Calculated properties

tetragonal zirconium nitride (Zr₂N) (I4₁/amd, no. 141) by HSEsol => volume 15.9 Å³ per atom
triclinic cadmium magnesium zinc sulfide (Cd₂Mg₃ZnS₆) (P1, no. 1) by GGA-PBEsol => volume 22.6 Å³ per atom